{"formula": "the reaction AlHI* → AlH* + I* on Al-terminated Al3Ta(110)", "xc": "rev-vdW-DF2", "remark": "this method missed its lab check", "activation energy from the adsorbed reactant [eV]": 0.38}
{"formula": "Ni1 Si2", "sg": "Fm3̄m", "case": "freestanding 0.76-nm-thick (110)-oriented thin film, 4 monolayers", "xc": "PBEsol on rescaled r²SCAN geometries", "DOS at EF [states/(eV atom)]": 0.348}
{"formula": "the reaction AlCl2* → AlCl* + Cl* on Al/Sc-terminated Al3Sc(111)", "xc": "optB88-vdW//rev-vdW-DF2", "remark": "this method puts whole depositions too far uphill", "ΔE of reaction with adsorbates at infinite separation [eV]": -0.04}
{"formula": "R-type MoS₂ homobilayer switching from AbA BcB to AbA CaC stacking by interlayer sliding", "case": "+4% in-plane biaxial strain, sites labeled bottom to top, uppercase for anions and lowercase for cations", "xc": "r²SCAN+rVV10", "remark": "not checked against measurements", "lattice const. (fixed to the 1L value at this strain) [Å]": 3.298, "change in the electrostatic potential offset (upper vacuum plateau minus lower) [mV]": 132.2, "switchable 2D polarisation (half the magnitude of the change in vertical dipole per unit area) [pC/m]": 0.585, "energy per unit area required to separate the layers [meV/Å^2]": 20.63, "sliding activation barrier Ea [meV per unit cell]": 16.93, "sliding barrier per area ΔE/A [meV/Å^2]": 1.797}
{"formula": "entrance complex for the Al(CH₃)₂ + OH abstraction channel of the gas-phase O + AlH(CH₃)₂ reaction", "case": "triplet state", "xc": "PBE0-D3(BJ)//ωB97X-D3(BJ)", "remark": "not checked against measurements", "ΔH(298 K) relative to separated reactants [kJ mol⁻¹]": -163.2}
{"formula": "Ga3 Ni2", "sg": "P3̄m1", "case": "single-crystalline, specularity parameter p = 0, average over crystal orientations", "xc": "r²SCAN + a Boltzmann size-effect model", "remark": "not checked against measurements; its bulk resistivity comes from a calculation that missed its lab check", "electrical resistivity at T = 295 K for a square cross-section interconnect line with 5 nm width [uOhm cm]": 35.3, "electrical resistivity at T = 295 K for a square cross-section interconnect line with 10 nm width [uOhm cm]": 21.2, "electrical resistivity at T = 295 K for a square cross-section interconnect line with 20 nm width [uOhm cm]": 14.0, "electrical resistivity at T = 295 K for a square cross-section interconnect line with 50 nm width [uOhm cm]": 9.69}
{"formula": "antiparallel bilayer of SnSe2 on GaSe with its upper layer shifted 7/12 of the cell's long diagonal from AbbA AcB stacking", "case": "sites lettered from the bottom, anions in capitals, strained to a common lattice, AbbA BaC is at 1/3", "xc": "r²SCAN+rVV10", "remark": "not checked against measurements", "ΔE vs. AbbA BaC stacking [meV per unit cell]": 6.47, "spacing of the atomic planes bounding the van der Waals gap [Å]": 3.282, "Δφ (electrostatic potential in vacuum, above minus below) [mV]": -47.4}
{"formula": "Au substituted at the Ti position in non-crystalline Ti₄₂C₁₇N₄₁", "case": "averaged over sites", "xc": "PBEsol on r²SCAN geometries", "remark": "not checked against measurements; a learned potential made the glass", "substitutional formation energy referenced to bulk Au and bulk Ti [eV]": 5.36}